Simulation summary

crystal & symmetry & case & functional & remark & result \\
\hline
cubic GaRuFeTa & F-43m, no. 216 & - & r²SCAN & - & static permittivity 55.3 \\
tetragonal SnCoRh$_{2}$ & I4/mmm, no. 139 & - & r²SCAN & - & rms displacement at 298 K (Rh, c) 0.079 Å; rms displacement at 298 K (Rh, perpendicular to c) 0.069 Å; rms displacement at 298 K (Co, c) 0.076 Å; rms displacement at 298 K (Co, perpendicular to c) 0.074 Å; rms displacement at 298 K (Sn, c) 0.070 Å; rms displacement at 298 K (Sn, perpendicular to c) 0.070 Å \\
orthorhombic AlInS$_{3}$ & Cmc2$_{1}$, no. 36 & T/K = 600 & r²SCAN+rVV10 & - & frequency below which heat is carried (50%) 38 cm-1; frequency below which heat is carried (90%) 142 cm-1 \\
orthorhombic PbSr$_{2}$ & Pnma, no. 62 & - & r²SCAN + spin-orbit coupling & The undoped crystal's own electrons and holes change the coefficient by 10 μV/K or more up to 10¹⁹ per cm³ at 600 K and up to 10²⁰ at 900 K, and the second set's often at heavier doping and lower temperature too. Those values, of which some even have their sign reversed, hang on the gap, and on giving electrons and holes the same relaxation time. r2SCAN usually makes a gap too narrow. HSE06 gives these bands a gap of 0.12 eV & undoped Seebeck coefficient with scattering by density of states (300 K) -415 μV/K; undoped Seebeck coefficient with scattering by density of states (600 K) -206 μV/K; undoped Seebeck coefficient with scattering by density of states (900 K) -145 μV/K \\